First-principles data

compound	symmetry	case	theory	remark	specific surface energy [J/m²]	experiment
NiAu	P4/nmm	(100) surface, 11.3 Å film	r2SCAN	-	1.41	-
ZnTe	F-43m	(110) surface, 17.1 Å film	r2SCAN	-	0.32	surface energy 0.56 J/m² ((110) face, fracture energy, fracture experiments)
orthorhombic MoTi(100) surface	Pmmn	11.1 Å thin film	EAM (force field)	-	1.74	-
monoclinic Bi3TeSe3(010) surface	P21/m	6.1 Å thin film	r2SCAN	-	0.31	-
hexagonal Rh3HfGe2(10-10) surface	P63/mmc	11.0 Å thin film	PBEsol	-	2.05	-
Ba2TaN3	C2/c	(001) surface, 13.2 Å film	r2SCAN	-	0.74	-
monoclinic Zn2Cs2STe2(110) surface	C2/m	4.1 Å thin film	r2SCAN+rVV10+SOC	doubtful: it includes the strain energy of another functional's geometry	0.26	-
NbAuAl	P63/mmc	(11-20) surface, 6.6 Å film	MACE-MPA-0 (machine-learned potential)	-	1.38	-
Na2LiPSe4	I-4	(100) surface, 14.2 Å film	PET-OMAD-S+D3(BJ) (machine-learned potential)	-	0.42	-
trigonal Ga2MoTa3C2(11-20) surface	P3m1	7.7 Å thin film	AM05	doubtful: it includes the strain energy of another functional's geometry	2.91	-
tetragonal TlAgI2(100) surface	I4/mcm	4.1 Å thin film	r2SCAN+SOC	doubtful: it includes the strain energy of another functional's geometry	0.14	-
orthorhombic AuPtNb(010) surface	Cmcm	14.9 Å thin film	r2SCAN	-	2.55	-
WCo2Al	P4/mmm	(110) surface, 3.8 Å film	LDA	doubtful: it includes the strain energy of another functional's geometry	3.06	-
trigonal Ni3Co8Fe(10-10) surface	P-31m	3.7 Å thin film	PBEsol	-	2.88	-
tetragonal Pt2Co(100) surface	I4/mmm	5.4 Å thin film	r2SCAN+rVV10	doubtful: it includes the strain energy of another functional's geometry	2.39	-
orthorhombic NiPS(010) surface	Pca21	11.0 Å thin film	r2SCAN	-	0.30	-
tetragonal Zn4Cr(110) surface	I4/m	8.4 Å thin film	HSE12s	doubtful: it includes the strain energy of another functional's geometry	0.94	-
Ag2InGaSe2Te2	C2	(100) surface, 12.5 Å film	PBEsol	-	0.52	-
hexagonal Sn3PtRh2La3(10-10) surface	P-62m	6.5 Å thin film	HSE06	doubtful: it includes the strain energy of another functional's geometry	1.10	-
cubic IrLaGe(001) surface	P213	9.7 Å thin film	r2SCAN	-	1.31	-
orthorhombic Pd4PtMg(010) surface	Cmmm	11.6 Å thin film	HSE06	doubtful: it includes the strain energy of another functional's geometry	1.46	-
tetragonal NiPtCoFe3(110) surface	P4mm	5.6 Å thin film	PBEsol	-	2.53	-
orthorhombic Sc2Se3(001) surface	Fddd	5.7 Å thin film	r2SCAN	-	0.56	-
rhombohedral BiYO3(0001) surface	R-3	9.8 Å thin film	r2SCAN	-	0.92	-